Simulation summary

At the LDA+SOC level, a (100) thin film of Al2 Ga2 Mn3 (film thickness ~8 Å, plane indexed on the ordered lattice) shows a work function of 4.54 eV.
At the GGA-PBEsol level, the (010) face of Ga2 Ge1 Sr2 (C2/m, No. 12) (film thickness 4.2 Å) shows a work function of 2.88 eV.
At the LDA level, a (100) thin film of Ba1 In1 Pd1 Sn2 (about 10 Å thick, orientation given in the ordered crystal's axes, with aluminum in place of the outermost indium) shows a work function of 3.50 eV.
According to r²SCAN, the (001) face of Ge2 Sc1 (Cmcm, No. 63) (film thickness 3.8 Å) has a work function of 3.80 eV.
According to GGA-PBEsol, the (001) face of Ge1 Ni1 V1 (P2_1/m, No. 11) (film thickness 6.7 Å) has a work function of 4.64 eV.
At the HISS level, the (11-20) face of Co3 Cu2 Ni1 (P-6m2, No. 187) (film thickness 6.2 Å) (remark: doubtful: the run may have ended in a false, metastable or unconverged electronic or spin state) shows a work function of 4.20 eV.
According to HSE, the (100) face of Mg1 Sc1 Zr1 (P4/nmm, No. 129) (film thickness 8.0 Å) has a work function of 3.25 eV.
At the LDA level, the (010) surface of Ni3AgSn2Bi (Cm) (8.3 Å film) shows a work function of 4.64 eV.
At the HSE03 level, the (10-10) face of Ni3 Sr2 (P-3m1, No. 164) (film thickness 10.5 Å) (remark: doubtful: the cells may be in different spin or electronic states, so their differences needn't come from the stated change) shows a work function of 2.86 eV.
At the SOGGA level, the (100) face of Co3 Ge1 Ni1 Si1 (Pmn2_1, No. 31) (film thickness 3.7 Å) shows a work function of 4.73 eV.
According to GGA-PBEsol, the (10-10) face of Ba2 Mn1 Se6 Ti1 (P-3m1, No. 164) (film thickness 18.0 Å) (remark: not the ground state) has a work function of 4.07 eV.
According to HISS, the (001) face of Ba1 Ge3 Sr1 (Cmcm, No. 63) (film thickness 10.5 Å) has a work function of 2.94 eV.